Calculated properties

| Compound | Space group | System | Functional | Remark | Result |
|---|---|---|---|---|---|
| wurtzite gallium(III) nitride | P6_3mc | Mg-for-Ga substitution complexed with a Mn-for-Ga substitution (Mg_Ga–Mn_Ga), charge +1, spin 1, about Cs symmetry, nucleus: N with 1 Mn at 1.76 Å, 2 Ga at 2.02 Å and 1 Mg at 2.14 Å, 1.76 Å from the atom with the most spin | PBEsol on HSE06 geometries | the sign means little, as η is near 1 | quadrupole coupling eQVzz/h of ¹⁴N 0.93 MHz |
| wurtzite AlN | P63mc | Hf on Al's site next to Si on Al's site, charge -1, spin 1/2, about Cs symmetry, nucleus: N with 3 Al at 1.86 to 1.89 Å and 1 Hf at 2.11 Å, 2.11 Å from the atom with the most spin, mean of 2 alike | r2SCAN on HSE06 geometries | - | quadrupole coupling eQVzz/h of ¹⁴N -0.88 MHz; net spin on the atom (in its Voronoi cell) 0.043 electrons |
| h-BN | P63/mmc | Mg on B's site next to Mg on B's site, at the measured lattice, charge -1, spin 1/2, about C1 symmetry, nucleus: N with 2 B at 1.40 Å and 1 Mg at 1.94 Å, 2.73 Å from the atom with the most spin | r2SCAN on HSE06 geometries | this charge is never the stable one | quadrupole coupling eQVzz/h of ¹⁴N -2.43 MHz; net spin on the atom (in its Voronoi cell) 0.060 electrons |